Computed values

When In$_{2}$AlP$_{2}$As [P3m1] is calculated with TASK, the orientationally averaged effective hole mass (harmonic average) is 0.263 mₑ.
When Tl$_{2}$ZrBr$_{6}$ [R$\bar{3}$] is calculated with mTASK, the orientationally averaged effective hole mass (harmonic average) is 1.764 mₑ.
We ran rSCAN on LiTaPtZn [F$\bar{4}$3m] and found that its orientationally averaged effective hole mass (harmonic average) is 0.341 mₑ.
We ran DFT-LDA on LaSc3O6 [R-3] (remark: doubtful) and found that its orientationally averaged effective hole mass (harmonic average) is 2.079 mₑ.